{"compound": "Hf2MnAu", "space_group": "P4/mmm", "system": "197Au Mössbauer spectrum", "method": "r2SCAN", "ΔEQ(Au) [mm/s]": -1.94, "zz component of the Au electric-field-gradient tensor in its principal axis system [×10²¹ V/m²]": -18.3, "EFG asymmetry (Au)": 0.00}
{"compound": "In0.6875Ga0.3125As0.875Sb0.125/In0.0625Al0.25Ga0.6875Sb heterostructure (substrate: InAs(001))", "method": "HSE06 with spin–orbit coupling", "VBO (first layer relative to the second layer) [eV]": -0.347, "computed Eg(first layer) [eV]": 0.161}
{"compound": "Ba3AlSb3", "space_group": "Cmce, orthorhombic", "method": "r2SCAN with spin–orbit coupling", "remark": "The undoped crystal's own electrons and holes change the coefficient by 10 μV/K or more up to 10¹⁸ per cm³ at 600 K and up to 10¹⁹ at 900 K, and the second set's often at heavier doping and lower temperature too. Those values hang on the gap, and on giving electrons and holes the same relaxation time. r2SCAN usually makes a gap too narrow. HSE06 gives these bands a gap of 0.80 eV", "intrinsic Scc(300 K) [uV/K]": 121}
{"compound": "Ta3Nb2Au2", "space_group": "P-1, triclinic", "system": "Mössbauer signal from 197Au nuclei", "method": "r2SCAN", "ΔEQ(Au) [mm/s]": -1.25, "zz component of the Au electric-field-gradient tensor in its principal axis system [×10²¹ V/m²]": -11.0, "EFG asymmetry (Au)": 0.67}
{"compound": "Sr2CoTaO6", "space_group": "Fm-3m, cubic", "system": "W atom occupying a Ta lattice site (WTa), under the most favorable growth conditions for the defect", "method": "r2SCAN with HSE06 band edges", "remark": "further charges may be stable", "E_form at the VBM (q = +1) [eV]": -2.12, "E_form at the VBM (q = 0) [eV]": 1.15}
{"compound": "monoclinic Ga4GeO8 (20-1) grown on hexagonal PbI2 (0001) [4H polytype]", "method": "r2SCAN+rVV10 with HSE06 band edges", "remark": "this method missed its lab check", "CBO (film relative to the substrate) [eV]": -1.07}
{"compound": "HfPt2Cu", "space_group": "I4/mmm", "method": "r2SCAN", "zz component of the Hf electric-field-gradient tensor in its principal axis system [×10²¹ V/m²]": -9.45, "Hf NQCC (absolute value) [MHz]": 770, "highest NQR transition frequency for Hf [MHz]": 165, "zz component of the Pt electric-field-gradient tensor in its principal axis system [×10²¹ V/m²]": 7.53, "EFG asymmetry (Pt)": 0.00}
{"compound": "HgRuCl6", "space_group": "C2/m, monoclinic", "method": "r2SCAN with spin–orbit coupling", "orbital contribution to the Ru magnetic moment with spins oriented along [0.90 0.01 1] [Bohr magnetons]": 0.060, "orbital contribution to the Ru magnetic moment with spins oriented along [−0.02 1 −0.03] [Bohr magnetons]": 0.051}
{"compound": "ML BiOCl/NbSe2", "method": "r2SCAN+rVV10 with HSE06 band edges", "remark": "this method failed a lab check: a barrier's change between two contacts, against spectra", "n-type barrier height [eV]": 0.959}
{"compound": "Zr4PtGa", "space_group": "P4/mcc, tetragonal", "method": "r2SCAN", "plasma frequency [eV]": 2.54, "Fermi velocity vF (rms) [×10⁵ m/s]": 2.43, "electrical resistivity times electron MFP [×10⁻¹⁶ Ω m²]": 20.1, "minimum plasma energy ħω_p [eV]": 2.17, "highest plasma frequency ωp in any direction [eV]": 3.16, "ρλ product along the best axis [×10⁻¹⁶ Ω m²]": 13.7}
{"compound": "Ca2AuAl7", "space_group": "P4mm", "method": "r2SCAN", "zz component of the Au electric-field-gradient tensor in its principal axis system [×10²¹ V/m²]": -16.2, "EFG asymmetry (Au)": 0.00, "Au NQCC (absolute value) [MHz]": 215, "highest NQR transition frequency for Au [MHz]": 107}
{"compound": "Sr3Ir2Ge3", "space_group": "Cmcm, orthorhombic", "system": "Mössbauer signal from 193Ir nuclei", "method": "r2SCAN", "ΔEQ(Ir) [mm/s]": 2.34, "zz component of the Ir electric-field-gradient tensor in its principal axis system [×10²¹ V/m²]": 15.1, "EFG asymmetry (Ir)": 0.06}
{"compound": "double perovskite Sm2MgIrO6", "method": "r2SCAN", "Ir NQCC (absolute value) [MHz]": 582, "highest NQR transition frequency for Ir [MHz]": 293}
{"compound": "HfRhPtIn", "space_group": "I-4m2, tetragonal", "method": "r2SCAN", "zz component of the Hf electric-field-gradient tensor in its principal axis system [×10²¹ V/m²]": -4.48, "Hf NQCC (absolute value) [MHz]": 365, "highest NQR transition frequency for Hf [MHz]": 78.1}
{"compound": "LaIr3Si7", "space_group": "R-3c, rhombohedral", "system": "Mössbauer signal from 193Ir nuclei", "method": "r2SCAN", "ΔEQ(Ir) [mm/s]": -2.32, "zz component of the Ir electric-field-gradient tensor in its principal axis system [×10²¹ V/m²]": -13.9, "EFG asymmetry (Ir)": 0.71}
{"compound": "CrCl3", "space_group": "C2/m", "method": "r2SCAN with spin–orbit coupling", "orbital contribution to the Cr magnetic moment with spins oriented along [1 0 −0.08] [Bohr magnetons]": -0.016}
{"compound": "LaF3", "space_group": "P-3c1", "system": "electrons", "method": "HSE06 with spin–orbit coupling", "remark": "The electrons are so heavy that they may hop rather than move in bands, which the calculation assumes", "thermopower at 600 K for a doping level of 1e+18 cm⁻³ [uV/K]": -883, "thermopower at 600 K for a doping level of 1e+19 cm⁻³ [uV/K]": -685, "thermopower at 600 K for a doping level of 1e+20 cm⁻³ [uV/K]": -486, "thermopower at 600 K for a doping level of 1e+21 cm⁻³ [uV/K]": -288}
{"compound": "Y2CoAu", "space_group": "P4/mmm, tetragonal", "method": "r2SCAN", "zz component of the Au electric-field-gradient tensor in its principal axis system [×10²¹ V/m²]": -19.3, "EFG asymmetry (Au)": 0.00, "Au NQCC (absolute value) [MHz]": 255, "highest NQR transition frequency for Au [MHz]": 128}
{"compound": "La2Rh4PtSn3", "space_group": "P-4m2", "method": "r2SCAN", "zz component of the Pt electric-field-gradient tensor in its principal axis system [×10²¹ V/m²]": -3.89, "EFG asymmetry (Pt)": 0.00}
{"compound": "witherite (BaCO3)", "system": "F atom occupying an O lattice site (FO), position 8d, fractional coordinates 0.08, 0.04, 0.82, growth limit with the lowest E_form for this defect", "method": "r2SCAN with HSE06 band edges", "E_form at the VBM (q = +1) [eV]": -1.18}
{"compound": "C21H30AuF6Sb", "space_group": "R3, rhombohedral", "system": "Mössbauer signal from 197Au nuclei", "method": "r2SCAN+rVV10", "ΔEQ(Au) [mm/s]": 5.39, "zz component of the Au electric-field-gradient tensor in its principal axis system [×10²¹ V/m²]": 50.8, "EFG asymmetry (Au)": 0.00}
{"compound": "Bi7Ta3O18", "space_group": "P1", "system": "interstitial O", "method": "r2SCAN with HSE06 band edges", "remark": "further charges may be stable", "full width at half maximum of the emission band at 300 K for electron capture at charge -1 [eV]": 0.69}
{"compound": "CuNpBr6", "space_group": "C2, monoclinic", "method": "r2SCAN+U+rVV10", "average Bader volume of Cu [Å^3]": 13.5, "average Bader volume of Np [Å^3]": 19.3, "average Bader volume of Br [Å^3]": 36.9}
{"compound": "ZnZrNb2O8", "space_group": "P2, monoclinic", "system": "vanadium atom occupying a Zr lattice site", "method": "r2SCAN with HSE06 band edges", "(1+/0) defect level above the top of the valence band [eV]": 2.44, "(1+/0) defect level below the bottom of the conduction band [eV]": 2.42, "(0/1-) defect level above the top of the valence band [eV]": 2.92, "(0/1-) defect level below the bottom of the conduction band [eV]": 1.94, "(1-/2-) defect level above the top of the valence band [eV]": 4.02, "(1-/2-) defect level below the bottom of the conduction band [eV]": 0.83}